DFT results

Task: estimate the r²SCAN result for the recoil ejection of GeF2 from the surface of initially bare Ge(100), with buckled dimers (p(2×2)), then modified (added HF: 6.3 per nm²) (kick along the outward normal to the group GeF2 as a whole, which has 2 Ge-Ge bonds to the surface and whose Ge lies 3.38 Å below the highest atom, 1.28 nm² cell at 0 K) (remark: Bader's method divides the host's own bonds unreliably).
Answer: Bader charge on the kicked Ge atom before the kick 1.12 e and mean partial charge from Bader analysis on the germanium attached to it before momentum transfer -0.02 e